Task: estimate the vdW-DF3-opt2 result for GeSe (space group R-3m) (+3.6% shear strain between [1-100] and [11-20]).
Answer: strain energy per atom 3.759 meV per atom and σ_shear 1.422 GPa

Q: What does HISS give for InGa4As2Sb3 (space group R3m) (+1.5% uniaxial strain along [0001])?
A: The strain energy per atom is 2.273 meV per atom and the uniaxial tensile stress (negative in compression) is 1.792 GPa.

Task: estimate the r2SCAN+D3(BJ)-ATM result for Ti2Ge5C7 (space group R3m) (-2.4% biaxial strain in the (0001) plane).
Answer: strain energy per atom 20.14 meV per atom and mean biaxial stress (tension positive) -11.49 GPa

Task: estimate the PET-OMat-S+D3(BJ) (machine-learned potential) result for ZrS3 (space group P21/m) (+1.5% uniaxial strain along [010]).
Answer: strain energy per atom 1.898 meV per atom and uniaxial tensile stress (negative in compression) 1.979 GPa

Q: What does r²SCAN give for half-Heusler TiCoSb (+1.5% biaxial strain in the (001) plane)?
A: The strain energy per atom is 6.826 meV per atom and the mean biaxial stress (tension positive) is 4.612 GPa.

Task: estimate the rSCAN result for RuAl2 (space group Fddd) (-1% biaxial strain in the (001) plane).
Answer: strain energy per atom 3.428 meV per atom and mean biaxial stress (tension positive) -4.049 GPa

Q: What does LDA give for O3-NaCoO2 (space group R-3m) (+1% biaxial strain in the (0001) plane)?
A: The strain energy per atom is 2.233 meV per atom and the mean biaxial stress (tension positive) is 3.975 GPa.

Task: estimate the SevenNet-0 (machine-learned potential) result for LaPtAs (space group I41md) (+1.5% biaxial strain in the (110) plane).
Answer: strain energy per atom 3.631 meV per atom and mean biaxial stress (tension positive) 1.669 GPa

Q: What does PET-OMat-S (machine-learned potential) give for KAlSbH (space group R3m) (+2% biaxial strain in the (0001) plane)?
A: The strain energy per atom is 4.771 meV per atom and the mean biaxial stress (tension positive) is 1.391 GPa.

Task: estimate the r2SCAN+D3(BJ) result for CdI2-type HfSe2 (-1% uniaxial strain along [11-20]).
Answer: strain energy per atom 1.011 meV per atom and uniaxial tensile stress (negative in compression) -1.242 GPa

Task: estimate the rigid-ion Morse (force field) result for TiSnO4 (space group I-4m2) (+4.5% biaxial strain in the (001) plane, other dimensions held).
Answer: strain energy per atom 61.43 meV per atom and mean biaxial stress (tension positive) 15.47 GPa

Q: What does r²SCAN give for Ga3AlPAs3 (space group Pmm2) (+1.5% biaxial strain in the (001) plane)?
A: The strain energy per atom is 3.889 meV per atom and the mean biaxial stress (tension positive) is 1.841 GPa.